Calculated properties

Within r²SCAN on HSE06 geometries, Fe substituting for Ga complexed with Be substituting for Ga in gallium nitride (charge -1, spin 5/2, about C1 symmetry, nucleus: Ga with 4 N at 1.93 to 1.96 Å, 3.22 Å from the atom with the most spin) is found to have an e²qQ/h for ⁶⁹Ga of -3.05 MHz and a net unpaired spin inside the atomic Voronoi polyhedron of 0.011 electrons. Mg substituting for Ga complexed with Cl substituting for O in beta-gallium oxide (charge +1, spin 1/2, on the O site with 3 Ga at a mean 1.91 Å and the Ga site with 6 O at a mean 2.00 Å, about C1 symmetry, nucleus: Ga with 4 O at 1.81 to 1.92 Å, 1.92 Å from the atom with the most spin) was studied in DD-PBE0 on HSE06 geometries, where its e²qQ/h for ⁶⁹Ga equals 30.8 MHz and its net unpaired spin inside the atomic Voronoi polyhedron equals -0.005 electrons.